Computed values

When a (010)-oriented orthorhombic FeSb2 surface (Pnnm, #58) (16.3 Å thick film) is calculated with DFT-PBE, the surface energy is 0.9 J/m². When a (11-20)-oriented rhombohedral Sn4PbS3Te2 surface (R3m, #160) (8.6 Å thick film) is calculated with PW91 (remark: doubtful: it includes the strain energy of another functional's geometry), the surface energy is 0.3 J/m². We ran DFT-r2SCAN on a (110)-oriented tetragonal Zr2CO surface (P4/mmm, #123) (9.2 Å thick film) (remark: doubtful: it includes the strain energy of another functional's geometry) and found that its surface energy is 1.4 J/m². When a (100)-oriented monoclinic ordered Hf0.8Zr0.2C surface (C2/m, #12) (9.4 Å thick film) is calculated with PET-MAD-S 1.6 (machine-learned potential), the surface energy is 4.1 J/m². We ran PET-MAD-S 1.6 (machine-learned potential) on a (001)-oriented rutile VO2 surface (P42/mnm, #136) (5.4 Å thick film) and found that its surface energy is 1.2 J/m². When a (110)-oriented GeS2-II surface (13.8 Å thick film) is calculated with DFT-r2SCAN (remark: doubtful: it includes the strain energy of another functional's geometry), the surface energy is 0.6 J/m². We ran DFT-PBE on a (110)-oriented orthorhombic RuNi2Si6 surface (Immm, #71) (6.3 Å thick film) and found that its surface energy is 1.1 J/m². When the (100) surface of IrCuAl4 (I422) (9.1 Å film) is calculated with DFT-PBE, the surface energy is 1.4 J/m².